Sr2SiH8 (space group C2/m, No. 12) by OFR2 => calculated energy band gap 2.82 eV
Sr6LiMgIn4 (space group C2/m, No. 12), -1% uniaxial deformation along [100] by HSE => mean density of states in a window of roughly ±0.4 eV centred on E_F 0.606 states/eV per atom
PBr2 (space group P-1, No. 2) by vdW-DF-C09 => mean atomic volume 27.7 Å3/atom
Cr3Ni (space group Pm-3n, No. 223) by MEAM (force field) (remark: without LO-TO splitting) => ω_max(Γ) 440 cm-1
CuIn3As2S2 (space group P-4m2, No. 115) by GGA-PBEsol => calculated energy band gap 0.00 eV
LaYO3 (space group R-3), +1.5% biaxial strain in the (11-20) plane, other dimensions held by DD-PBE0 => calculated energy band gap 6.19 eV
Fe (space group Fm-3m, No. 225), +1.5% uniaxial deformation along [111] by GGA-PBEsol => lattice constant a 3.419 Å, crystal density 9.279 g/cm^3, avg. NN distance r_NN 2.404 Å, shortest Fe–neighbor distance in the first coordination shell 2.404 Å, largest Fe–ligand distance in the first coordination shell 2.432 Å, average Poisson strain -0.230 %; vs measured: unstrained Fe (fcc, Fm-3m): a = 3.59 Å (metastable fcc phase); unstrained Fe (α (bcc), Im-3m): density 7.86 g/cm³
LiCaLuF6 (space group P3, No. 143), uniaxial [1-100] strain of +1.6%, laterally clamped by vdW-DF-cx => calculated lowest direct bandgap 7.918 eV
K2TcFCl5 (space group I4mm, No. 107) by SevenNet-0 (machine-learned potential) => wavenumber of the lowest-lying optical phonon at the Brillouin zone centre (negative if imaginary) -43.51 cm-1
YGe (space group F-43m, No. 216) by optB88-vdW => mean density of states in a window of roughly ±0.2 eV centred on E_F 1.758 states/eV per atom, mean Fermi speed 2.017 10⁵ m/s, relative energy vs. the Cmcm polymorph 942.0 meV atom⁻¹
Ti4AlN3 (space group P63/mmc), +1% biaxial strain in the (10-10) plane by GGA-PBEsol => calculated energy band gap 0.00 eV; vs measured: unstrained Ti4AlN3 (P63/mmc): band gap 0 eV (a metal, no gap)
CsKNH5 (space group Cm, No. 8) by GGA-PBEsol => enthalpy of formation -0.28 eV per atom
La2Au6In (space group Fm-3m, No. 225) by PET-MAD-S 1.6 (machine-learned potential) => polycrystalline longitudinal sound velocity 2.949 km/s, speed of sound (shear waves, polycrystal) 0.985 km/s, Debye temperature from elastic wave velocities 117.0 K
KAg3ZnC6N6 (space group P312, No. 149), lattice parameters set to KAg3CdC6N6 values by DSH => calculated lowest direct bandgap 6.254 eV
Ba2Ag3Se2Te2 (space group I4/mmm, No. 139) by r²SCAN => enthalpy of formation -0.89 eV per atom
Na6AsPS8 (space group Pm, No. 6), +1% uniaxial deformation along [001] by SG4 (remark: doubtful) => CBM effective mass 1.89 m₀